First-principles data

* CdS2Zn in Pmc21, No. 26, (010) surface plane, d_slab = 20.6 Å: r2SCAN+D3(BJ) calculated smallest direct gap 2.134 eV